{"compound": "Hf5ZrN5", "space_group": "C2/m", "method": "r2SCAN", "density of states within about 0.4 eV of the Fermi energy [states/eV per atom]": 0.337}